- Li13Sb3Te2 (I4/mmm): PBEsol total magnetic moment per atom 0.00 Bohr magnetons per atom
- Ca2CrCl6 (P-1): r²SCAN+rVV10 total magnetic moment per atom 0.00 Bohr magnetons per atom
- LiMn3Se4 (I-42m): r2SCAN total magnetic moment per atom 0.00 Bohr magnetons per atom
- Al2CeLaO6 (R32): r²SCAN+U (remark: the magnetic order is undecided) total magnetic moment per atom 0.10 Bohr magnetons per atom
- MgFe3Co3P4 (P-6m2): r2SCAN (remark: the magnetic order is undecided) total magnetic moment per atom 0.22 Bohr magnetons per atom
- LaMnPb (P4/nmm): r2SCAN total magnetic moment per atom 0.00 Bohr magnetons per atom
- CuFeKSe2 (Cccm): r2SCAN total magnetic moment per atom 0.00 Bohr magnetons per atom
- BrCd4CsS4 (P3m1): HSE06 total magnetic moment per atom 0.00 Bohr magnetons per atom
- MgPdTe (F-43m): PBE total magnetic moment per atom 0.00 Bohr magnetons per atom
- Ba2Fe2O5 (I-42m): r²SCAN+rVV10 total magnetic moment per atom 0.00 Bohr magnetons per atom
- K4MgAs2 (P-4m2): PBE total magnetic moment per atom 0.00 Bohr magnetons per atom
- AlLiSe2 (I-42d): PBE total magnetic moment per atom 0.00 Bohr magnetons per atom